Task: estimate the r2SCAN+rVV10 result for Ti3NbMn4 [Pmmm, no. 47].
Answer: density of states within about 0.4 eV of the Fermi level 1.066 states/eV per atom and energy relative to the Fmmm order 4.559 meV/atom

Q: What does vdW-DF3-opt2 give for Hf3TaSiGe [Ama2] (remark: doubtful: it includes the strain energy of another functional's geometry)?
A: The formation energy is -0.64 eV per atom.